Computed values

Crystal; Space group; System; Theory; Remark; Result
LaAlGeO5; C2/c; -; PBEsol+D3; -; heat of formation -2.79 eV/atom
(11-20) Ga2In3PSb4 surface; R3m; 8.8 Å film; HSE06 hybrid DFT; -; electron affinity χ 3.74 eV
F6HgLiRb; P312; neutral Hg_i defect, 27-atom cell; r2SCAN+SOC; -; mean density of states in a window of roughly ±0.4 eV centred on E_F 0.429 states/eV per atom
Ir2Rh; Immm; (001) surface, 16.2 Å film; DFT (PBEsol); -; E_vac − E_F 4.97 eV
Te2V3; I4/mmm; P_Te defect, 1 in 10; MACE-MPA-0 (machine-learned potential); doubtful: it includes the strain energy of another functional's geometry; substitutional energy -0.51 eV
(100) Na2PdSe2 surface; Cmc21; 7.4 Å film; DFT-LDA; doubtful: it includes the strain energy of another functional's geometry; surface energy γ 0.98 J/m²
(11-20) AlB2-type hafnium diboride surface; -; 6.3 Å film; MACE-MPA-0 (machine-learned potential); -; surface energy γ 2.99 J/m²
KScSe2; P-3m1; (11-20) surface, 13.7 Å film; DFT (PBEsol); -; VBM depth below vacuum 4.40 eV
(110) cubic boron monoarsenide surface; -; 22.0 Å film; HSE06@PBE; -; electron affinity χ 4.37 eV
AgSO4 (silver(II) sulphate); I-4; (100) surface, 8.8 Å film; DFT (PBEsol); -; surface energy γ 0.13 J/m²
NiAs-type scandium monotelluride; -; Cd_Sc defect, 1 in 24; r2SCAN meta-GGA; -; mean density of states in a window of roughly ±0.4 eV centred on E_F 0.713 states/eV per atom
D019 InNi3; -; -; optB88-vdW; -; "mean density of states in a window of roughly ±0.2 eV centred on E_F 1.133 states/eV per atom; electron spin polarization in an energy window around E_F -36.50 %; largest local spin magnetic moment μ_spin 0.159 μ_B"
Ra2ScPtO6; Fm-3m; N substituting for O, 1 in 24; r2SCAN+rVV10; -; substitutional energy 4.17 eV
Ba2TiSnO6; Amm2; neutral Sn interstitial, 30-atom cell; r2SCAN meta-GGA; -; largest atomic shift in the host crystal 0.898 Å
ScPt3Al2; P63/mmc; -; GAM; doubtful: it includes the strain energy of another functional's geometry; heat of formation -0.82 eV/atom
AgAl4Ca2Ga3; C222; Hg_Ga defect (4-fold site), 1 in 9; DFT (PBEsol); doubtful: it relaxed to a cell whose proportions differ from the given one's by over 8%; substitutional energy 0.18 eV
(110) FeMnTi2 surface; P4/mmm; 6.2 Å film; r2SCAN meta-GGA; doubtful; "mean density of states in a window of roughly ±0.2 eV centred on E_F 0.877 states/eV per atom; electron spin polarization in an energy window around E_F -37.50 %; largest local spin magnetic moment μ_spin 3.387 μ_B"
AgAu3Pd4Zn2; Amm2; -; DFT (PBEsol); -; bulk modulus K 170 GPa
epsilon-indium(II) selenide; P-6m2; Sc_Se defect (site 2 of 2), 1 in 16; GAM; doubtful: the moment doesn't fit the electron count, so bands are partly filled on this k-mesh; theoretical gap between the highest occupied and lowest unoccupied levels 0.000 eV
(110) BaCoO5Ta surface; C2/c; 10.6 Å film; vdW-DF-C09; -; VBM depth below vacuum 3.81 eV
Ba4NiO6; R-3c; neutral Li_i defect, 44-atom cell; DFT (PBEsol); -; "M_tot per cell 1 μ_B; largest local spin magnetic moment μ_spin 0.627 μ_B"
Ca2Al2O5 (C2A); Ima2; Nb_Ca defect, 1 in 8; PET-OMat-S (machine-learned potential); -; substitutional energy 5.17 eV
(110) CoNi3Sc4 surface; P4/mmm; 11.0 Å film; r2SCAN meta-GGA; doubtful; mean density of states in a window of roughly ±0.2 eV centred on E_F 0.593 states/eV per atom
HfIn2Se3; P21/m; neutral Vac_Hf defect, 48-atom cell, from the pure elements; rVV10; -; defect formation enthalpy ΔH_f 4.02 eV
KGeO6I; P312; neutral I-on-Ge antisite, 54-atom cell; DFT (PBEsol); doubtful: the moment doesn't fit the electron count, so bands are partly filled on this k-mesh; "M_tot per cell 0.643 μ_B; largest local spin magnetic moment μ_spin 0.030 μ_B"
CrIr4Ti8V3; Pm-3m; -; WC; -; net magnetic moment μ 0.29 μB per atom
(0001) Ir3Rh surface; P63/mmc; 6.6 Å film; DFT (PBEsol); -; E_vac − E_F 5.70 eV
AsGa3InSb3; R3m; -; optB88-vdW; -; mean density of states in a window of roughly ±0.4 eV centred on E_F 0.075 states/eV per atom
GeO2Sn; P4/nmm; neutral Ge_i defect, 32-atom cell, from the pure elements; r2SCAN meta-GGA; doubtful: it includes the strain energy of another functional's geometry; defect formation enthalpy ΔH_f 3.97 eV
PoI4 (polonium(IV) iodide); P-1; Br_I defect (2-fold site), 1 in 24; r2SCAN+D3(BJ); -; substitutional energy -0.24 eV
BaMgSi; Pnma; neutral Vac_Si defect, 24-atom cell; r2SCAN meta-GGA; -; "theoretical largest energy gap near the Fermi level 0.319 eV; theoretical gap between the highest occupied and lowest unoccupied levels 0.000 eV"
LiYF4 (lithium yttrium tetrafluoride); I41/a; (001) surface, 13.3 Å film; DFT (PBEsol); -; VBM depth below vacuum 8.80 eV